| Formula | Symmetry | Functional | Optical dielectric constant (real part, 633 nm) | Imaginary part of the dielectric function at 633 nm |
|---|---|---|---|---|
| Au8 Hf1 | I4/mmm | r²SCAN | -9.0 | 13 |
| F1 Ge1 La1 Zn1 | P4/nmm | r²SCAN | 19 | 11 |
| ScIr3Al2 | P4/mmm | r²SCAN | 3.0 | 16 |
| LaAg8In3 | P3m1 | r²SCAN | -19 | 18 |
| Ag4 Sb1 Sn1 | P4mm | r²SCAN | -4.0 | 16 |
| Ca1 Ge2 Mn3 | P6<sub>3</sub>/mmc | r²SCAN | 6.2 | 12 |
| Al1 Ge3 Ni4 Sr2 | P-4m2 | r²SCAN | -7.1 | 13 |
| Mg4Pd2CuAg | R-3m | r²SCAN | -11 | 4.0 |